First-principles data

With hybrid DFT (HSE06), we obtain for the V_O–V_O center in m-hafnium oxide (charge -3, spin 1/2, on the O site with 4 Hf at a mean 2.20 Å and the O site with 4 Hf at a mean 2.20 Å, about Ci symmetry, nucleus: Hf with 6 O at 2.07 to 2.28 Å, with the most spin, mean of 2 alike) (remark: hardly checked against measurements for such a metal; the orbital term is left out, and may be large; the isotropic part lacks core polarization) a ¹⁷⁷Hf A-tensor eigenvalue of smallest magnitude of -6.61 MHz, an intermediate-magnitude principal value of the ¹⁷⁷Hf hyperfine tensor of -9.38 MHz and a principal component of A(¹⁷⁷Hf) with the largest absolute value of -18.9 MHz.